First-principles data

RPBE on r2SCAN geometries gives a substitutional Cd impurity at the Ta site (Cd_Ta) in tantalum diboride (TaB2) in P6/mmm (remark: not checked against measurements) a heat of solution of cadmium (references: bulk Cd and bulk Ta) of 4.43 eV.
ωB97X-D3(BJ) predicts that the gas-phase ligand-exchange reaction Sn(CH3)4 + SiH3N(CH3)2 → Sn(N(CH3)2)(CH3)3 + SiH3CH3 has a molar activation entropy from infinitely separated reactants along the singlet reaction path at 1 bar and 298 K of -204.7 J/(mol K) and a zero-point energy correction to the activation enthalpy from separated reactants (singlet pathway) of 9.8 kJ/mol.
LDA on r2SCAN+rVV10 geometries predicts that a free-standing (001) slab of polar orthorhombic (Pca21) ZrO2 with 6 cation layers (polar c axis, 1 × 2 in-plane cell, 2 OH⁻/H⁺ pairs (OH⁻ added to the positive face, H⁺ to the negative face), La_Zr and F_O co-doping at 1 and 1 per 53 Å² cell, dopants in the middle layers) (remark: not checked against measurements; includes a rearrangement of a face) has an energy of solution of La from hexagonal La2O3 and HF, releasing monoclinic ZrO2 and H2O of -1.280 eV per La.
rev-vdW-DF2 predicts that SiCl4/Si-terminated TaSi2(10-12) with an F precoverage of 15.7 nm⁻² (1.53 nm² of surface per periodic cell) (remark: the surface itself rearranges; the layer rearranges into a lower form than its reference; the layer has a lower arrangement that the search missed; the search may have missed a lower arrangement of the layer; may include a further rebuilding of the surface) has a net atoms-in-molecules (AIM) charge of the adsorbate of 0.03 e, an adsorbate-induced work function change of -0.03 eV and a largest harmonic frequency of the adsorbed species of 594 cm⁻¹.
r2SCAN+rVV10 with HSE06 band edges predicts that a Cr interstitial (Cr_i) in rock-salt lead selenide (remark: a lower state may be missing; a charge may not be stable; a further charge may be stable; this method missed its lab check) has a most positive thermodynamically stable charge state of 2 e.
rev-vdW-DF2 predicts that the TS for inward diffusion of B at Ru(10-11) (1.5 × 10¹⁴ B atoms/cm², between the preferred adsorption site and the preferred site up to 2.15 Å below the surface) has a signed vertical distance of B above the clean slab's top atoms of 0.74 Å, a nearest B–Ru separation of 1.94 Å and a Bader charge of the boron atom of 0.10 e.
PBEsol predicts that an individual Si atom on the (0001) surface of Zr (remark: the same calculation in r2SCAN+rVV10 missed its lab check on barriers) has a lowest-barrier direction's hop activation energy of 0.185 eV.
LC-ωPBE-D3(BJ)/SMD//B3LYP-D4 predicts that Y-O bond breaking by HF2⁻(aq) in Y2O3 modeled as an YCl2(H2O)-OY(OH)2(H2O) cluster (3 extra explicit H2O, [etchant] = 1 M, incoming ligand coordinates to the metal first) (remark: this method missed its lab check; includes the metal's uptake of water; the metal may hold too few waters; forms with a further bridge, which can be much lower, were left out) has a G_rel(TS2) at 25 °C (Y–F bond making, isolated reactants = 0) of -112.5 kJ/mol.